Simulation summary

Hf6NiAlSb [P-62c] was studied in r2SCAN, where its energy released on reaction with solid magnesium equals 0.00 eV per Mg atom and its relative mass increase Δm/m0 for the first Mg uptake step equals 0.0 %. Within r2SCAN, PbHg4Zn4Sn3O16 [P2] is found to have a total magnetic moment per atom of 0.0 μ_B/atom. GaAs0.6875Sb0.3125/AlAs on AlAs0.75Sb0.25(001) was studied in HSE06 + SOC, where its barrier height for electrons going from GaAs0.6875Sb0.3125 to AlAs equals 0.150 eV, its barrier height for holes going from GaAs0.6875Sb0.3125 to AlAs equals 0.821 eV, its theoretical Eg(GaAs0.6875Sb0.3125) equals 0.821 eV and its theoretical Eg(AlAs) equals 1.79 eV. Within r2SCAN, the Zr/InGaP2(001) contact is found to have an interfacial energy of -2.19 J m-2. Within r2SCAN+rVV10, a TiO2(112) [I4_1/amd]/Sb2Se3(100) junction is found to have a separation work of 0.235 J m-2, a minimum distance across the interface d_min of 2.57 Å and an interface dipole Δ of 0.552 eV. Within r2SCAN+rVV10, a MnIr(112)/rhombohedral LaAlO3(11-20) junction is found to have a minimum distance across the interface d_min of 1.83 Å and an interface dipole Δ of 0.0465 eV. Within r2SCAN+rVV10, a PdAs2(100)/CaAg(001) junction is found to have a separation work of 1.94 J m-2, a minimum distance across the interface d_min of 2.52 Å and a V_CPD of 1.91 eV. InAs/In0.1875Al0.625Ga0.1875As0.4375Sb0.5625 on InP(001) was studied in HSE06 + SOC, where its barrier height for electrons going from InAs to In0.1875Al0.625Ga0.1875As0.4375Sb0.5625 equals 1.18 eV, its barrier height for holes going from InAs to In0.1875Al0.625Ga0.1875As0.4375Sb0.5625 equals -0.120 eV, its theoretical Eg(InAs) equals 0.319 eV and its theoretical Eg(In0.1875Al0.625Ga0.1875As0.4375Sb0.5625) equals 1.38 eV. a bcc W(100)/NaBr(100) junction was studied in r2SCAN+rVV10, where its minimum distance across the interface d_min equals 2.87 Å and its interface dipole Δ equals 2.36 eV. Ti9Zn3Ga2C4 [P-6m2] (partner: Cu(111)) was studied in r2SCAN+rVV10, where its DFT (r2SCAN+rVV10) work of adhesion to the copper (111) surface equals 3.80 J m-2. bilayer Nb2PdSe6 was studied in r2SCAN+rVV10 (remark: this method failed a lab check: work of separation), where its interfacial work of separation equals 0.352 J m-2. Within r2SCAN+rVV10 with HSE06 band edges, a PbS(100)/CsF(100) stack, fit 2 is found to have a barrier height for holes going from PbS to CsF of 3.42 eV and a barrier height for electrons going from CsF to PbS of -3.48 eV. Within r2SCAN+rVV10 with HSE06 band edges, an AgI(110)/ScAuSn(110) stack is found to have a barrier height for holes going from AgI to ScAuSn of -1.82 eV and a barrier height for electrons going from ScAuSn to AgI of 0.306 eV. Fm-3m Rb2Te(111) on P42/nmc HfO2(101) was studied in r2SCAN+rVV10, where its separation work equals 0.436 J m-2, its minimum distance across the interface d_min equals 2.90 Å and its interface dipole Δ equals -2.22 eV. a BaF2(111)/ZnTe(111)B junction, fit 2 was studied in r2SCAN+rVV10, where its minimum distance across the interface d_min equals 1.95 Å. Within r2SCAN+rVV10 with HSE06 band edges, monolayer HfS2 stacked on monolayer MoTe2 (remark: this method failed a lab check: barrier for holes) is found to have a barrier height for holes going from MoTe2 to HfS2 of 1.68 eV. Ti4SiN3 [P6_3/mmc] was studied in r2SCAN, where its mean atomic volume equals 11 A^3/atom. Sc2Bi [P4/nmm] was studied in r2SCAN+rVV10, where its formation energy from the elements equals -0.7 eV atom⁻¹. Tl on GaP(001) was studied in r2SCAN with HSE06 band edges (remark: this method failed a lab check: a barrier's change between two contacts on one III–V crystal; this method failed a lab check: a barrier's change between two nitrides or other such compounds on Si or Ge), where its Schottky barrier Φn equals 1.57 eV and its Schottky barrier Φp equals 0.669 eV. P41212 Ti5Si4(001) on I4/mmm Ca4Bi2O(001) was studied in r2SCAN+rVV10, where its minimum distance across the interface d_min equals 2.77 Å and its interface dipole Δ equals -0.0790 eV. Within r2SCAN+rVV10, a MgO2H2(0001)/MgF2(110) junction, fit 2 is found to have a separation work of 0.238 J m-2, a minimum distance across the interface d_min of 1.81 Å and an interface dipole Δ of -0.488 eV. a HfB2(10-11)/PtSb(10-11) junction, fit 3 was studied in r2SCAN+rVV10, where its separation work equals 2.94 J m-2, its minimum distance across the interface d_min equals 2.10 Å and its V_CPD equals -0.625 eV. Within HSE06 + SOC, InAs/In0.625Al0.375As0.8125Sb0.1875 on In0.81Al0.19As(001) is found to have a barrier height for electrons going from InAs to In0.625Al0.375As0.8125Sb0.1875 of 0.515 eV, a theoretical Eg(InAs) of 0.313 eV and a theoretical Eg(In0.625Al0.375As0.8125Sb0.1875) of 0.801 eV. a SiO2(001) [P4_12_12]/tetragonal ZrO2(100) stack, fit 3 was studied in r2SCAN+rVV10 with HSE06 band edges, where its barrier height for holes going from SiO2 to ZrO2 equals -0.891 eV and its barrier height for electrons going from ZrO2 to SiO2 equals 0.972 eV.